Computed values

Ni7Cu2 in P-31m by PET-OMat-S (machine-learned potential) (remark: without LO-TO splitting) => highest optical phonon frequency at Γ 266 1/cm
InB2Al2P5 in C2221 by SevenNet-0 (machine-learned potential) (remark: without LO-TO splitting) => highest optical phonon frequency at Γ 628 1/cm
Sr3W2N6 in I4/mmm by PET-MAD-S 1.6 (machine-learned potential) (remark: without LO-TO splitting) => highest optical phonon frequency at Γ 889 1/cm
MgZrCoIn in F-43m by PBEsol (remark: without LO-TO splitting) => highest optical phonon frequency at Γ 316 1/cm
TaCo4Al3 in I4/mmm by SevenNet-l3i5 (machine-learned potential) (remark: without LO-TO splitting) => highest optical phonon frequency at Γ 322 1/cm
AlAu7 in P2/m by SevenNet-0 (machine-learned potential) (remark: without LO-TO splitting) => highest optical phonon frequency at Γ 143 1/cm
Mn2FeNi9 in P-3m1 by PET-OMat-S (machine-learned potential) (remark: without LO-TO splitting) => highest optical phonon frequency at Γ 290 1/cm
COSe in R3m, +4.5% biaxial strain in the (10-10) plane by rVV10 (remark: without LO-TO splitting) => highest optical phonon frequency at Γ 1915 1/cm
Pb3SnBeTe5 in R3m by MACE-MPA-0 (machine-learned potential) (remark: without LO-TO splitting) => highest optical phonon frequency at Γ 284 1/cm
Ag5In2Sn in I4/mmm by PET-OMat-S (machine-learned potential) (remark: without LO-TO splitting) => highest optical phonon frequency at Γ 162 1/cm
Fe3Pd in Pmmn by PET-OMat-S (machine-learned potential) (remark: without LO-TO splitting) => highest optical phonon frequency at Γ 256 1/cm
Li2InBS4 in I-4 by PET-OMAD-S (machine-learned potential) (remark: without LO-TO splitting) => highest optical phonon frequency at Γ 626 1/cm